DFT results

Q: What does r²SCAN+D3(BJ) give for antimony on the selenium site (Sb_Se) (next to 3 Hf) in trigonal Hf2ZrS4Se2 in P3m1 (1 in 8)?
A: The substitution energy is 2.82 eV.

Task: estimate the DFT-PBEsol result for LaNiAl4Ge2 in R-3m.
Answer: B_0 90 GPa

Task: estimate the MS-PBEl result for monoclinic RePtFe2 in C2/m (remark: not the ground state; doubtful: it includes the strain energy of another functional's geometry).
Answer: formation energy from the elements 0.04 eV/atom

Task: estimate the DFT-PBEsol result for copper on the magnesium site (Cu_Mg) in tetragonal Li2Mg2BiAs in P-4m2 (1 in 8).
Answer: substitution energy 1.58 eV

Q: What does DFT-PBEsol give for tetragonal AuAl8(0 0 1) surface in I4/mmm (4.0 Å film)?
A: The workfunction is 4.41 eV.

Task: estimate the N12 result for the (110) surface of Y2PdGa in P4/mmm (7.4 Å film).
Answer: calculated bandgap 0.00 eV

Q: What does mBEEF give for the (100) surface of Sr2In2O5 in C2/m (14.4 Å film)?
A: The E_vac − E_CBM is 2.35 eV.

Q: What does r²SCAN+rVV10 give for tetragonal Ti5Pd(1 1 0) surface in P4/mmm (4.1 Å film)?
A: The surface formation energy is 1.95 J m-2.